We ran r²SCAN on Zr3PO (R-3, #148) (R-3 order with 25% unlike pairs) and found that its electronic DOS in a window of about ±0.4 eV centered on the Fermi energy is 0.418 states/eV per atom.
We ran HSE on La6GdSe8 (Fm-3m, #225) (-3.6% biaxial strain in the (001) plane, other dimensions held) and found that its electronic DOS in a window of about ±0.4 eV centered on the Fermi energy is 0.374 states/eV per atom, its spin polarisation near the Fermi level is 8.24 %, its largest local spin magnetic moment μ_spin is 7.131 Bohr magnetons, its strain energy per atom is 45.95 meV/atom and its mean in-plane stress (negative in compression) is -7.740 GPa.